crystal & space group & system & functional & remark & result & observed \\
\hline
ordered AlSe₀.₅S₀.₅ & R3m & at the lattice parameters of Ga₂SeS & DFT (LDA) & - & harmonic mean of the directional hole effective masses 0.403 mₑ & - \\
Ta₄WVC₆ & P3m1 & - & rev-vdW-DF2 & - & average volume per atom 10.6 Å^3/atom & - \\
AgTaO₃ & Pm3̄m & (001) plane strained biaxially by +4.5%, remaining dimensions unchanged & GW (G0W0 from PBE) & - & calculated band-gap energy 2.30 eV & - \\
IrPd₃Si₄ & Pm & - & DFT-PBE & - & volumetric mass density 8.687 g/cm^3; average nearest-neighbor distance 2.431 Å; lattice parameter a 5.585 Å; unit cell dimension b 3.476 Å; c-axis length 6.143 Å; lattice angle β of the conventional cell 90.29 degrees & - \\
CuO & - & sheet & SevenNet-l3i5 (machine-learned potential) & - & highest Γ-point phonon frequency of the simulation cell 602.0 1/cm & - \\
Pb₃Hf₂TiO₉ & Pm & - & TPSS & - & average volume per atom 13.7 Å^3/atom & - \\
NaCl-type AgCl & - & (001) in-plane biaxial strain of +1% & r2SCAN+D3(BJ) & - & calculated band-gap energy 1.36 eV & unstrained AgCl (Fm-3m): band gap = 3.2 eV (indirect) \\
Be₃Hg₂ZnTe₆ & P3m1 & - & PET-MAD-S 1.6 (machine-learned potential) & - & bulk elastic modulus 47 GPa & - \\
Ta2Si & I4/mcm & -1.5% biaxial strain in the (100) plane & DFT-PBEsol & - & DOS within ~0.2 eV of E_F 0.548 states/eV per atom; strain energy E_s 8.077 meV per atom; avg. in-plane stress (+ = tension) -5.609 GPa & - \\
CoPt₃Cu₃ & Imm2 & - & EAM (force field) & - & G_VRH 46.09 GPa; isotropic Young's modulus in the Voigt–Reuss–Hill (VRH) scheme 127.0 GPa; Hill-averaged Poisson ratio 0.378; v_L (polycrystal) 3.913 km s⁻¹; transverse wave speed c_T in a polycrystalline solid 1.735 km s⁻¹; elastic-constant Debye temperature T_D 248.4 K & - \\
ScTaO₄ & Cmmm & - & DFT-r2SCAN & doubtful & m_e* 0.86 mₑ & - \\
Ag₃Cu₂NiSn₂ & Pmm2 & (010) in-plane biaxial strain of -0.5% & DFT-PBEsol & - & DOS within ~0.2 eV of E_F 0.339 states/eV per atom; avg. in-plane stress (+ = tension) -0.855 GPa & - \\
NbO₂ & P4₂/mnm & at the lattice parameters of RuO₂ & DFT (LDA) & - & DOS within ~0.2 eV of E_F 0.625 states/eV per atom & - \\
rutile MgF₂ & - & P = 2.5 GPa & GW (G0W0 from PBE) & - & calculated band-gap energy 11.67 eV & MgF2 (P42/mnm) at ambient pressure: band gap = 12.0 eV \\
Ru₃IrO₈ & C2/m & (001) in-plane biaxial strain of -1.5% & MACE-MPA-0 (machine-learned potential) & - & strain energy E_s 3.612 meV per atom; avg. in-plane stress (+ = tension) -3.430 GPa & - \\
Si₈C₇Ge & Pm & (100) in-plane biaxial strain of -1% & PET-OMat-S (machine-learned potential) & - & average volume per atom 11.4 Å^3/atom & - \\
tetragonal LiInO₂ & - & uniaxially strained by +2% along [001], zero transverse strain & DFT (LDA) & - & strain energy E_s 0.875 meV per atom; uniaxial stress (tension positive) 1.767 GPa & - \\
CdZn₅S₅Se & P3m1 & (101̄0) plane strained biaxially by +1.6%, remaining dimensions unchanged & PET-OMat-S (machine-learned potential) & - & strain energy E_s 4.937 meV per atom; avg. in-plane stress (+ = tension) 2.213 GPa & - \\
ordered Ta₁.₅Nb₀.₅O₅ & Amm2 & (001) plane strained biaxially by -3.6%, remaining dimensions unchanged & PET-OMAD-S+D3(BJ) (machine-learned potential) & - & strain energy E_s 27.85 meV per atom; avg. in-plane stress (+ = tension) -7.681 GPa & - \\
Na2CuP & Cmcm & +2.4% uniaxial strain along [100], other dimensions held & BLYP+D3 & - & calculated min. direct gap 0.864 eV & - \\
Ba2TiSnO6 & P4/mmm & +1% biaxial strain in the (001) plane & DFT-r2SCAN & - & lattice strain Δd/d_0 of the (001) planes -0.647 % & - \\
CoRuCuAl & I-4m2 & on the lattice of CoNiCuAl & DFT (LDA) & - & DOS within ~0.2 eV of E_F 1.050 states/eV per atom; Fermi-surface average of v_F 2.093 10⁵ m/s; spin polarization near E_F -27.05 %; maximum local spin moment 0.643 μB & - \\
ordered In₀.₈Al₀.₂Sb₀.₄As₀.₆ & R3m & - & r2SCAN+D3(BJ) & - & average volume per atom 29.5 Å^3/atom & - \\
Li₄Co₃OF₈ & Cm & (100) in-plane biaxial strain of -1% & SevenNet-0 (machine-learned potential) & - & strain energy E_s 0.703 meV per atom; avg. in-plane stress (+ = tension) -1.151 GPa & - \\